DFT results

Crystal	Symmetry	System	Theory	Remark	Result
Al single atom + V_Te(top) + V_Te(bottom), same column, in free-standing 1H-MoTe2 monolayer	-	-	r2SCAN+rVV10	not checked against measurements; may not be converged; leaving the opening costs more	energy barrier for passing through the monolayer from its lowest-energy site 1.03 eV
the gas-phase dissociative ionization e⁻ + SnMe3(SiMe3) → SnMe2(SiMe3) + CH3⁺ + 2 e⁻	-	-	ωB97M-V//ωB97X-D3(BJ)	not checked against measurements	thermodynamic energy threshold E_thr at 0 K 12.62 eV
C2H2 on the Al/Rh-terminated (110) surface of RhAl	-	-	detailed balance with unit sticking on rev-vdW-DF2	this method missed its lab check on binding energies	log10(k_des/s⁻¹) at 200 °C -7.7; log10(k_des/s⁻¹) at 300 °C -3.4; log10(k_des/s⁻¹) at 400 °C -0.4
gas-phase reaction SiH3(OMe) → SiH2 + MeOH	-	-	PBE0-D3(BJ)	-	imaginary frequency of the transition state (absolute value) 1522 cm⁻¹; d(Si-H) of the breaking bond in the transition state 1.625 Å; d(Si-O) of the breaking bond in the transition state 1.870 Å; O-H distance of the forming bond at the TS 1.258 Å
α-GaN	-	lead replacing gallium (PbGa), net spin moment: 1 μB for charge 0, 0 μB for charge -1	HISS	such values missed their lab check	Franck–Condon shift d_FC in charge state 0, from the geometry of charge state -1 0.77 eV; S_HR in charge state 0, from the geometry of charge state -1 15; effective mode energy in charge state 0, one-dimensional 0/-1 configuration coordinate 46 meV; Franck–Condon shift d_FC in charge state -1, from the geometry of charge state 0 0.70 eV; S_HR in charge state -1, from the geometry of charge state 0 15; effective mode energy in charge state -1, one-dimensional 0/-1 configuration coordinate 41 meV
GaN (P63mc) with Si on 1.39% of the Ga sites (6.1×10²⁰ cm⁻³)	-	periodic array of neutral dopants, at the undoped r2SCAN lattice, no spin-orbit coupling	r2SCAN meta-GGA	the same calculation in HSE06 missed its lab check	cc component of the optical mass tensor for undoped host bands rigidly filled to the same electron density 0.343 m_e; optical effective mass perpendicular to the c axis (undoped host, rigid bands, same electron concentration) 0.386 m_e
Si36O75H6 model of amorphous SiO2 with a 1:6 OH-to-Si ratio	-	one H2O molecule, site of lowest insertion energy in one supercell, nearest atom of the unperturbed glass 2.56 Å from its center, tightest contact O–H 1.72 Å, thermal motion neglected	r2SCAN+rVV10	the glass is a bond-switching model	harmonic vibrational frequency of the guest's 7th highest mode with the glass atoms frozen 200 cm⁻¹; harmonic vibrational frequency of the guest's 8th highest mode with the glass atoms frozen 160 cm⁻¹; harmonic vibrational frequency of the guest's 9th highest mode with the glass atoms frozen 150 cm⁻¹
amorphous In-Ga-Zn oxide (In:Ga:Zn = 1:2:1)	-	O atom (bonded to 1 In and 2 Ga; 2.96 Å from the defect) at an O vacancy (charge +2; the missing O was bonded to 1 In and 2 Ga; nearest metals In at 1.8 Å, Ga at 2.1 Å, Ga at 2.9 Å, Zn at 3.2 Å and Ga at 3.3 Å)	r2SCAN meta-GGA	not checked against measurements; a learned potential made the glass; without the cell's charged background, about 0.2 eV higher per unit of positive charge; with the core hole its sign may differ	O 1s binding energy shift without final-state effects, relative to the O average in the defect-free film 0.08 eV; O 1s binding energy shift in the initial-state approximation, relative to the same atom without the defect 0.14 eV
WN	Pm-3m	one F atom captured by the N monovacancy, F coordinated by 4 W and 8 N	RPBE on rescaled r2SCAN geometries	not checked against measurements; the lowest interstitial has a host atom off its site, which may take a high barrier to reach; in the undisturbed crystal it would dissolve less, bind to vacancies much more strongly and perhaps move faster	E_b of interstitial F to the vacancy (no ZPE, E_b > 0 for attraction) 3.32 eV; F–vacancy binding energy (relative to interstitial F, positive for attraction, with r2SCAN ZPE correction) 3.32 eV
isolated neutral C–La atom pair	-	lowest-energy electronic solution found, vs. two non-interacting atoms	scalar-relativistic MP2	not checked against measurements	interatomic potential at 1.2 Å 18.47 eV; interatomic potential at 1.3 Å 8.910 eV; interatomic potential at 1.4 Å 2.998 eV; interatomic potential at 1.5 Å -0.626 eV; interatomic potential at 1.6 Å -2.795 eV
gas-phase dissociative ionization e⁻ + SiF3(OPh) → SiF2(OPh)⁺ + F + 2 e⁻	-	-	r2SCAN-D4//ωB97X-D3(BJ)	not checked against measurements	thermodynamic energy threshold E_thr at 0 K 14.82 eV
TiSi2	Cmcm	suspended (110)-oriented film, 0.46 nm in thickness,, 8 atomic planes, both surfaces truncated at the Si plane 0.40 Å above the next Si plane, current in the [001] direction at 300 K	PBEsol on rescaled r2SCAN geometries	not checked against measurements	ballistic electrical conductance per unit transverse length 4.51 G₀/nm; Sharvin conductance per unit cross section G_Sh/A 0.772 ×10¹⁵ S/m²; (G_bal/A)/(G_bal/A)_bulk 2.01; bulk-normalized conductivity (CRTA, same τ as bulk) 1.39